[PET-MAD-S 1.6 (machine-learned potential)] RbIF [I4/mmm]: Γ-point frequency of the computational cell's topmost phonon branch = 280.2 cm-1
[r2SCAN meta-GGA] Al5N2Sb3 [Imm2]: ΔHf = -0.39 eV atom⁻¹